DFT results

| crystal | symmetry | system | method | remark | result |
|---|---|---|---|---|---|
| Zr | #194 | Ni substituting for Zr at the I2 intrinsic stacking fault on (0001) | PBEsol on r²SCAN geometries | not checked against measurements; a lower structure may be missing | segregation energy at the site closest to the fault plane (negative = bound) 0.027 eV; E_seg at the most stable site near the fault, negative for binding -0.175 eV |
| RuAl | Pm-3m | W on Ru's site at the antiphase boundary on (112), with a shift of 1/2[11-1], after sliding sideways from the ideal structure | PBEsol on r²SCAN geometries | not checked against measurements | segregation energy at the site closest to the fault plane (negative = bound) -1.099 eV |
| Au | #225 | Be replacing Au at the peak of the γ-surface path for a 1/6[11-2] displacement on (111) | RPBE on r²SCAN geometries | not checked against measurements; a lower structure may be missing | segregation energy at the site closest to the fault plane (negative = bound) -0.049 eV |
| Hf | #194 | Si substituting for Hf at the I2 intrinsic stacking fault on (0001) | RPBE on r²SCAN geometries | not checked against measurements | segregation energy at the site closest to the fault plane (negative = bound) -0.291 eV |